Calculated properties

| formula | symmetry | system | theory | remark | workfunction [eV] |
|---|---|---|---|---|---|
| Y5Ir2 | C2/c | (001) surface, 7.1 Å film | HSE06 | - | 3.04 |
| V$_3$S$_2$ (vanadium sulfide) | - | isolated sheet | WC | - | 4.35 |
| RhPdZnGa | - | (110) film, about 8 Å thick, with Sn for the outermost Ga | BLYP | - | 4.25 |
| La$_2$SnO (lanthanum tin oxide) | - | thin (001)-oriented layer, approximately 9 Å thick, indexed in the ordered unit cell, with Pr on the outermost La sites | PBEsol | - | 3.35 |
| YbNi$_4$P$_2$ (ytterbium nickel phosphide) | P4$_2$/mnm, #136 | (0 0 1) surface plane, slab thickness = 7.1 Å | HSE06 | - | 4.21 |
| HfSTe | P3m1 | sheet, 1 layer | rVV10 | doubtful | 4.79 |
| V9W | P21/m | (010) surface, 4.2 Å film | r2SCAN | - | 4.72 |
| Ta$_{10}$Nb$_3$ intermetallic | P$\bar{1}$, #2 | (0 1 0) surface plane, slab thickness = 10.8 Å | r2SCAN+SOC | - | 3.90 |
| Au$_3$Sb$_2$ (gold antimonide) | P$\bar{3}$m1, #164 | (10$\bar{1}$1) surface plane, slab thickness = 9.5 Å | SCAN+rVV10 | - | 4.51 |
| RuPdGeSi(0 1 0) surface | Pmn2$_1$, #31 | slab thickness = 11.3 Å | BLYP | - | 4.23 |
| In$_3$Te (indium telluride) | R$\bar{3}$m, #166 | (11$\bar{2}$0) surface plane, slab thickness = 6.2 Å | r2SCAN | - | 3.97 |
| PdZrSb$_2$ (palladium zirconium antimonide) | - | thin (100)-oriented layer, approximately 8 Å thick, indexed in the ordered unit cell, with Bi on the outermost Sb sites | mBEEF | - | 4.26 |
| Rh$_7$Al$_3$ intermetallic | C2/m, #12 | (1 1 0) surface plane, slab thickness = 7.8 Å | AM05 | - | 4.52 |
| Sc$_3$Cu$_3$SiGe$_2$(10$\bar{1}$0) surface | P$\bar{6}$2m, #189 | slab thickness = 22.2 Å | vdW-DF3-opt2 | - | 3.44 |
| Ti3CuAl2 | P2/m | (001) surface, 20.5 Å film | HSE06 | - | 4.16 |
| NbCu$_2$Zn$_3$ intermetallic | P4/mmm, #123 | (1 1 0) surface plane, slab thickness = 4.0 Å | HSE06 | - | 4.23 |